Computed values

Crystal & Symmetry & Case & Functional & Remark & Result \\
\hline
stannite-type Cu2CdSnTe4 & - & Ir_Cd defect, 1 in 4 & DFT-r2SCAN & doubtful: the moment doesn't fit the electron count, so bands are partly filled on this k-mesh & total magnetic moment per cell 0.753 Bohr magnetons; max. atomic spin moment ms 0.272 Bohr magnetons \\
V7Al & R-3m, #166 & Ge_Al defect, 1 in 4 & DFT-r2SCAN & - & electronic DOS in a window of about ±0.4 eV centered on the Fermi energy 1.236 states/eV per atom \\
ordered Mg0.5Zn0.5Sc & Fm-3m, #225 & Ga_Zn defect, 1 in 8 & DFT-PBEsol & - & electronic DOS in a window of about ±0.4 eV centered on the Fermi energy 0.913 states/eV per atom \\
SeS & P212121, #19 & Sb_Se defect (site 2 of 2), 1 in 16 & HSE06+D3(BJ) & doubtful: it includes the strain energy of another functional's geometry & substitution energy E_sub 0.4 eV \\
ScHOSe & P21/m, #11 & - & DFT-PBEsol & - & me* 1.16 m_0 \\
Fe3Co3PdNi9 & Pm, #6 & Fe_Ni× defect (site 6 of 9), 32-atom cell & BEEF-vdW & - & electronic DOS in a window of about ±0.4 eV centered on the Fermi energy 1.007 states/eV per atom; spin polarization around the Fermi energy -63.03 %; total magnetic moment per cell 40.14 Bohr magnetons; max. atomic spin moment ms 2.796 Bohr magnetons \\
In2HfO5 & Cmcm, #63 & - & MACE-MPA-0+D3(BJ) (machine-learned potential) & - & ΔEf -2.5 eV/atom \\
RhPd2Cu5 & Fmmm, #69 & Pt_Rh defect, 1 in 4 & DFT-PBEsol & - & substitution energy E_sub -0.8 eV \\
kotulskite (PdTe) & - & (10-10) surface plane, 14.4 Å film & DFT (LDA) & doubtful: it includes the strain energy of another functional's geometry & γ_surf 0.7 J m-2 \\
TiTa2Si2 & P4/mbm, #127 & Al_Si defect, 1 in 12 & DFT-r2SCAN & - & cell parameter a 6.649 Å; unit-cell edge length c 3.492 Å; avg. dopant–NN distance (9 neighbors) 2.633 Å; volume change per atom 0.640 % \\
Ca2LaAg2Ge2 & - & (11-20) film, about 11 Å thick (on the ordered crystal's own axes) & HSEsol & - & work function Φ 3.3 eV \\
Al7P4As3 & P1, #1 & P_i× defect, 28-atom cell & DFT-r2SCAN & - & total magnetic moment per cell 1 Bohr magnetons; max. atomic spin moment ms 0.166 Bohr magnetons \\